First-principles data

r2SCAN+U gives triclinic NiV₂O₆ an effective density of states in the valence band at 300 K of 2.2e+20 cm⁻³, a spacing between the uppermost valence band and the next one of like spin of 0.11 eV and a depth of the opposite-spin valence-band top below the VBM of 0.13 eV.
r2SCAN+rVV10 shifted to the HSE06 gap predicts that C₁₉H₂₄Cl₂N₂O₉ [P1, No. 1] has a refractive index n for 589 nm light polarised at 54° to the c axis of 1.61, an index of refraction at 589 nm along a principal axis tilted 35° from b of 1.74 and a refractive index for 589 nm light polarised at an angle of 29° to the a-axis of 1.83.